Calculated properties

Calculations on the Ni(001)/X1 oxyorthosilicate-type La2SiO5(−101) interface with r2SCAN+rVV10 with HSE06 band edges yield an Ec − EF at the interface of 2.82 eV. With r2SCAN+rVV10 with HSE06 band edges, we obtain for a P6_3/mmc Nb4AlC3(0001) contact on F-43m ZnS(110) (remark: this method failed a lab check: a barrier's change between two metals on one substrate) an Ec − EF at the interface of 0.851 eV and an EF − Ev at the interface of 2.55 eV. With r2SCAN+rVV10 with HSE06 band edges, we obtain for the F-43m BP(110)/Fd-3m Si(111) heterointerface, lattice match 4 a ΔEv (BP relative to Si) of -0.545 eV and a ΔEc (BP relative to Si) of 0.290 eV. With r2SCAN+rVV10 with HSE06 band edges, we obtain for the I4/mcm TlInSe2(110)/P-3m1 SnSe2(0001) heterointerface a ΔEv (TlInSe2 relative to SnSe2) of 1.18 eV and a ΔEc (TlInSe2 relative to SnSe2) of 0.862 eV. Calculations on Pm-3n Mo3Si(110) deposited on F-43m AlAs(110) with r2SCAN+rVV10 yield a shortest film–substrate distance of 2.54 Å and an interface dipole barrier of -0.697 eV. With r2SCAN+rVV10, we obtain for the Pb(001)/HfO2(110) (polar orthorhombic hafnia type) interface an interfacial separation of 2.45 Å. Calculations on Pm-3m ScPt(110) deposited on Cmcm BaPd(010) with r2SCAN+rVV10 yield an ideal work of separation (W_sep) of 1.42 J/m2, a shortest film–substrate distance of 2.70 Å and a contact potential of 1.55 eV. Calculations on a Pm-3n Mo3Si(111) contact on P6_3mc InN(10-10) with r2SCAN+rVV10 with HSE06 band edges (remark: this method failed a lab check: a barrier's change between two metals on one substrate) yield an Ec − EF at the interface of -0.915 eV and an EF − Ev at the interface of 1.60 eV. Calculations on a Fm-3m Al(110) contact on Fd-3m Lu2Ti2O7(110) with r2SCAN+rVV10 with HSE06 band edges (remark: this method failed a lab check: a barrier's change between two metals on one substrate) yield an Ec − EF at the interface of 0.496 eV and an EF − Ev at the interface of 3.78 eV. Calculations on Pm-3n Nb3Au(110) on Pnma Na2S5(011), fit 2 with r2SCAN+rVV10 yield a shortest film–substrate distance of 2.34 Å and an interface dipole barrier of -0.340 eV. Calculations on Cmcm Fe3Al2Si4(010) on Fm-3m RbCl(100) with r2SCAN+rVV10 (remark: this method failed a lab check: work of separation) yield an ideal work of separation (W_sep) of 0.428 J/m2. With r2SCAN, we obtain for the (103) surface of SrCd2Ga2 [I4/mmm] a WF of 3.63 eV.